hybrid DFT (HSE06) gives an O vacancy near the interface of Al2O3 on In0.5Ga0.5As(110) (2.5 Å into the amorphous Al2O3 from interface 2, the lower (110) face of In0.5Ga0.5As against Al2O3, at a site bonded to 3 Al) (remark: one site in one model; one charge is only metastable; includes a wider rearrangement of the stack; not converged with the cell's size; a lower structure may be missing; this method missed its lab check; includes rebonding) a ΔQ (+2/+1) of 16.4 amu^½ Å.
r2SCAN ΔSCF predicts that the Ca_Ga-Ga_i complex in wurtzite GaN (P63mc, hexagonal) (charge 0, atom: Ca with 4 N at 2.21 to 2.26 Å, part of the defect) (remark: such values missed their lab check, which had only other elements) has a Ca 2p core-level shift with respect to Ca_Ga in the -1 charge state of 0.71 eV, an initial-state contribution to the Ca 2p core-level shift relative to substitutional Ca on the Ga site in charge state -1 of 0.75 eV and a final-state contribution to the Ca 2p core-level shift relative to Ca on the Ga site in charge state -1 of -0.04 eV.